beta-gallium oxide, carbon-for-oxygen substitution (C(O)), on the O site with 3 Ga neighbours at a mean 1.87 Å, net spin 1 μB at charge +1 and 0 μB at charge 0 by HISS (remark: one charge is never the lowest (negative U); such barriers missed their lab check, and real ones can be far lower) → classical electron-capture energy barrier from the crossing of the configuration-coordinate curves, initial charge +1 0.19 eV, ΔE_b for e⁻ capture (Marcus), initial charge state +1 0.26 eV